ZrNbCN (space group P3m1), Hf substituting for Zr (site 3 of 3), 1 in 12
functional: HISS
density of states within about 0.4 eV of the Fermi level: 0.172 states/eV per atom

PtNiCu2 (space group I4/mmm)
functional: HSE06
density of states within about 0.4 eV of the Fermi level: 0.490 states/eV per atom

Ti4MoBi (space group C2/m), Sb substituting for Bi, 1 in 6
functional: r²SCAN
density of states within about 0.4 eV of the Fermi level: 0.762 states/eV per atom

ZrTaS2Te2 (space group P3m1)
functional: r2SCAN+rVV10
density of states within about 0.4 eV of the Fermi level: 0.453 states/eV per atom

Ru2PtCuAl2 (space group P4/mmm), Ag substitutional on Pt, 1-in-4 replacement
functional: PBEsol
density of states within about 0.4 eV of the Fermi level: 0.812 states/eV per atom

MgPd2Cu (space group P4/mmm), neutral B interstitial, 32-atom cell
functional: PBEsol
density of states within about 0.4 eV of the Fermi level: 0.261 states/eV per atom

HfZr2TiN2 (space group Amm2), S substituting for N (next to 2 Hf, 2 Ti and 2 Zr), 1 in 8
functional: vdW-DF
density of states within about 0.4 eV of the Fermi level: 0.510 states/eV per atom

ScTiNi (space group P-62m), V substituting for Ti, 1 in 9
functional: BEEF-vdW
density of states within about 0.4 eV of the Fermi level: 0.998 states/eV per atom
spin polarisation near the Fermi level: 0.70 %
net spin moment of the cell: 0.861 μB
largest spin moment on one atom: 0.809 μB